Calculated properties

Q: What does ωB97M-V//ωB97X-D3(BJ) give for the gas-phase ion-pair formation e⁻ + Me2C=CH2 → CH3CCH2⁺ + CH3⁻ + e⁻ (parent molecule: isobutene) (remark: not checked against measurements)?
A: The thermodynamic energy threshold E_thr at 0 K is 11.51 eV.

Task: estimate the ωB97M-V//ωB97X-D3(BJ) result for the reaction SbH2F(g) + e⁻ → SbHF⁺(g) + H⁻(g) + e⁻ (remark: not checked against measurements).
Answer: thermodynamic energy threshold E_thr at 0 K 10.62 eV

Q: What does PBE0-D3(BJ)//ωB97X-D3(BJ) give for the VF3⁺ + F + 2e⁻ channel in electron ionization of gaseous VF4 (remark: not checked against measurements; a structure keeps a stray imaginary mode)?
A: The thermodynamic energy threshold E_thr at 0 K is 14.66 eV.

Q: What does B2GP-PLYP-D3(BJ)//ωB97X-D3(BJ) give for the gas-phase dissociative electron attachment e⁻ + Ir(hfac)(CO)2 → Ir(CO)2 + hfac⁻ (hfac: hexafluoroacetylacetonato) (remark: not checked against measurements)?
A: The thermodynamic energy threshold E_thr at 0 K is 0.82 eV.

Q: What does ωB97M-V//ωB97X-D3(BJ) give for the gas-phase EI fragmentation pathway VH4 + e⁻ → VH3 + H⁺ + 2e⁻ (remark: not checked against measurements)?
A: The thermodynamic energy threshold E_thr at 0 K is 15.07 eV.

Q: What does PBE0-D3(BJ)//ωB97X-D3(BJ) give for the gas-phase dissociative electron attachment e⁻ + InMe2(acac) → InMe2⁻ + acac (acac: acetylacetonato) (remark: not checked against measurements)?
A: The thermodynamic energy threshold E_thr at 0 K is 2.83 eV.

Task: estimate the ωB97M-V//ωB97X-D3(BJ) result for the gas-phase DEA channel Mo(PF3)5 + e⁻ → Mo(PF3)4⁻ + PF3 (remark: not checked against measurements).
Answer: thermodynamic energy threshold E_thr at 0 K -0.62 eV

Q: What does PBE0-D3(BJ)//ωB97X-D3(BJ) give for dissociative ionization of gaseous FeF(CO)4 by electron impact to give FeF(CO)3 + CO⁺ + 2 e⁻ (remark: not checked against measurements; a ground state's spin is unsure)?
A: The thermodynamic energy threshold E_thr at 0 K is 14.72 eV.

Q: What does B2GP-PLYP-D3(BJ)//ωB97X-D3(BJ) give for electron ionization of gaseous BrCl with loss of a neutral chlorine atom to leave Br⁺ + 2e⁻ (remark: not checked against measurements)?
A: The thermodynamic energy threshold E_thr at 0 K is 13.72 eV.

Q: What does CCSD(T)//ωB97X-D3(BJ) give for the gas-phase dissociative ionization e⁻ + tBuBr → tBu + Br⁺ + 2 e⁻ (parent molecule: tert-butyl bromide)?
A: The thermodynamic energy threshold E_thr at 0 K is 14.66 eV.

Task: estimate the CCSD(T)//ωB97X-D3(BJ) result for the gas-phase dissociative ionization e⁻ + MoCl3(OMe) → MoCl2(OMe)⁺ + Cl + 2 e⁻ (remark: not checked against measurements).
Answer: thermodynamic energy threshold E_thr at 0 K 11.29 eV

Task: estimate the PBE0-D3(BJ)//ωB97X-D3(BJ) result for the gas-phase dissociative electron attachment e⁻ + GeCl2(NH3) → GeCl(NH3) + Cl⁻ (remark: not checked against measurements).
Answer: thermodynamic energy threshold E_thr at 0 K 0.62 eV

Q: What does ωB97M-V//ωB97X-D3(BJ) give for the gas-phase EI fragmentation pathway TaCl2Br3 + e⁻ → TaClBr3 + Cl⁺ + 2e⁻ (remark: not checked against measurements)?
A: The thermodynamic energy threshold E_thr at 0 K is 16.41 eV.

Task: estimate the r2SCAN-D4//ωB97X-D3(BJ) result for the gas-phase dissociative electron attachment e⁻ + IrOCl3 → IrCl3 + O⁻ (remark: not checked against measurements).
Answer: thermodynamic energy threshold E_thr at 0 K 2.68 eV

Q: What does r2SCAN-D4//ωB97X-D3(BJ) give for the gas-phase dissociative ionization e⁻ + GeH3(OMe) → GeH2(OMe)⁺ + H + 2 e⁻ (remark: not checked against measurements)?
A: The thermodynamic energy threshold E_thr at 0 K is 10.76 eV.

Task: estimate the r2SCAN-D4//ωB97X-D3(BJ) result for the gas-phase EI fragmentation pathway SiH(OH)2 + e⁻ → Si(OH)2 + H⁺ + 2e⁻ (remark: not checked against measurements).
Answer: thermodynamic energy threshold E_thr at 0 K 15.55 eV

Q: What does B2GP-PLYP-D3(BJ)//ωB97X-D3(BJ) give for the gas-phase dissociative electron attachment e⁻ + ZrCl(OMe)3 → Zr(OMe)3 + Cl⁻ (remark: not checked against measurements)?
A: The thermodynamic energy threshold E_thr at 0 K is 1.71 eV.

Task: estimate the PBE0-D3(BJ)//ωB97X-D3(BJ) result for the gas-phase dissociative electron attachment e⁻ + MoCpH → MoCp + H⁻ (remark: not checked against measurements; a ground state's spin is unsure).
Answer: thermodynamic energy threshold E_thr at 0 K 2.41 eV

Q: What does r2SCAN-D4//ωB97X-D3(BJ) give for dissociative ionization of gaseous Se(SH)2 by electron impact to give Se(SH) + SH⁺ + 2 e⁻ (remark: not checked against measurements)?
A: The thermodynamic energy threshold E_thr at 0 K is 12.48 eV.

Q: What does B2GP-PLYP-D3(BJ)//ωB97X-D3(BJ) give for the reaction MoCl(CO)5(g) + e⁻ → Mo(CO)5(g) + Cl⁻(g) (remark: not checked against measurements)?
A: The thermodynamic energy threshold E_thr at 0 K is -1.03 eV.

Q: What does PBE0-D3(BJ)//ωB97X-D3(BJ) give for dissociative electron attachment to gas-phase OsS yielding S⁻ and Os (remark: not checked against measurements; includes a large, rough spin-orbit shift)?
A: The thermodynamic energy threshold E_thr at 0 K is 2.11 eV.

Q: What does ωB97M-V//ωB97X-D3(BJ) give for the SeCl3⁻ + Cl dissociation channel of electron attachment to an isolated SeCl4 molecule (remark: not checked against measurements)?
A: The thermodynamic energy threshold E_thr at 0 K is -2.14 eV.

Task: estimate the B2GP-PLYP-D3(BJ)//ωB97X-D3(BJ) result for the gas-phase dissociative electron attachment e⁻ + Sc(vinyl)Cl2 → Sc(vinyl)Cl⁻ + Cl (remark: not checked against measurements).
Answer: thermodynamic energy threshold E_thr at 0 K 4.41 eV

Task: estimate the CCSD(T)//ωB97X-D3(BJ) result for the electron-induced ion-pair dissociation of gaseous Ir(SiH3)(CO)3 into SiH3⁺ and Ir(CO)3⁻ (remark: not checked against measurements).
Answer: thermodynamic energy threshold E_thr at 0 K 8.68 eV

Task: estimate the r2SCAN-D4//ωB97X-D3(BJ) result for the gas-phase dissociative electron attachment e⁻ + Zr(NEt2)2 → Zr(NEt2) + NEt2⁻ (remark: not checked against measurements; a ground state's spin is unsure).
Answer: thermodynamic energy threshold E_thr at 0 K 3.24 eV

Task: estimate the PBE0-D3(BJ)//ωB97X-D3(BJ) result for the gas-phase dissociative electron attachment e⁻ + nPrCOOH → CH3CH2CH2CO2 + H⁻ (parent molecule: butyric acid) (remark: not checked against measurements).
Answer: thermodynamic energy threshold E_thr at 0 K 3.85 eV

Task: estimate the B2GP-PLYP-D3(BJ)//ωB97X-D3(BJ) result for the gas-phase EI fragmentation pathway SiH2ClBr + e⁻ → SiHClBr + H⁺ + 2e⁻ (remark: not checked against measurements).
Answer: thermodynamic energy threshold E_thr at 0 K 17.32 eV

Task: estimate the CCSD(T)//ωB97X-D3(BJ) result for the reaction HfH2F2(g) + e⁻ → HfHF2⁺(g) + H⁻(g) + e⁻ (remark: not checked against measurements).
Answer: thermodynamic energy threshold E_thr at 0 K 10.39 eV

Q: What does r2SCAN-D4//ωB97X-D3(BJ) give for the gas-phase ion-pair formation e⁻ + As(NMe2) → As⁻ + NMe2⁺ + e⁻ (remark: not checked against measurements; a ground state's spin is unsure; the ion is taken intact, though it has a lower isomer)?
A: The thermodynamic energy threshold E_thr at 0 K is 9.91 eV.

Q: What does CCSD(T)//ωB97X-D3(BJ) give for the reaction SiHClBr2(g) + e⁻ → SiClBr2(g) + H⁻(g) (remark: not checked against measurements)?
A: The thermodynamic energy threshold E_thr at 0 K is 3.10 eV.

Task: estimate the PBE0-D3(BJ)//ωB97X-D3(BJ) result for the reaction GeF(NH2)3(g) + e⁻ → Ge(NH2)3⁺(g) + F⁻(g) + e⁻ (remark: not checked against measurements).
Answer: thermodynamic energy threshold E_thr at 0 K 8.28 eV

Task: estimate the CCSD(T)//ωB97X-D3(BJ) result for the reaction SbO2(OH)(g) + e⁻ → SbO(OH)(g) + O⁻(g) (remark: not checked against measurements).
Answer: thermodynamic energy threshold E_thr at 0 K 0.93 eV